DFT results

Ag4Al5 (I4/mmm, no. 139), (1 0 0) surface plane, 12.8 Å thick film | r²SCAN | mean nearest-neighbor separation: 2.768 Å | vertical distance between the film's topmost and bottommost nuclei: 11.44 Å | minimum nearest-neighbour distance: 2.702 Å
MgTiIrPt (I-4m2, no. 119), (1 0 0) surface plane, 8.3 Å thick film | r²SCAN | mean nearest-neighbor separation: 2.634 Å | vertical distance between the film's topmost and bottommost nuclei: 7.104 Å | minimum nearest-neighbour distance: 2.548 Å